DFT results

Calculations on Ba2O5Se in C2/m, no. 12 with DFT-r2SCAN yield an ε_elec from r2SCAN of 3.05. Calculations on MgAl2SiN4 in Pmn21 with DFT-r2SCAN yield an ε_elec from r2SCAN of 4.14. Calculations on LiNO3 in R-3c with DFT-r2SCAN yield an ε_elec from r2SCAN of 2.60. With DFT-r2SCAN, we obtain for SrZn2P2 in P-3m1 an ε_elec from r2SCAN of 9.52. Calculations on SiBrCl2 in C2/m, no. 12 with DFT-r2SCAN yield an ε_elec from r2SCAN of 2.74. Calculations on AuCl in I4_1/amd, no. 141 with DFT-r2SCAN yield an ε_elec from r2SCAN of 5.02. With DFT-r2SCAN, we obtain for SrSi7P10 in P1 an ε_elec from r2SCAN of 10.17. With DFT-r2SCAN, we obtain for NbLi5O5 in C2/m, no. 12 an ε_elec from r2SCAN of 3.60.